Calculated properties

With rVV10, we obtain for PtTe [R-3m] (uniaxial strain ε = +1.2% along [1-100]) a lowest optical-branch frequency at the BZ center (negative for an imaginary mode) of 79.40 cm⁻¹.
Calculations on Rb2Ca2SbBi [P4mm] (uniaxial strain ε = +1.5% along [100]) with r²SCAN yield a strain energy Es of 0.963 meV atom⁻¹ and a σ_uniaxial (tensile > 0) of 0.489 GPa.